Within r2SCAN meta-GGA, CaRhIn5 intermetallic (P4/mmm, tetragonal) is found to have a magnetic moment of 0.00 Bohr magnetons per atom.